{"formula": "bare cubic TaN(100), distorted", "case": "surface Ta atom (bonded to 5 N, and to Si of the adsorbate; 0.6 Å below the adsorbate-free surface's top heavy atom) beside reacted SiHCl3 (split into Cl2HSi (on Ta) and Cl (on Ta)), coverage 0.65 per nm²", "xc": "r2SCAN+rVV10", "remark": "the thin slab distorts; the surface is metastable, as it has a lower form; other products may be lower", "shortest bond length Ta-N [Å]": 2.19, "longest bond length Ta-N [Å]": 2.30, "bond length Ta-Si (to the adsorbate) [Å]": 2.60}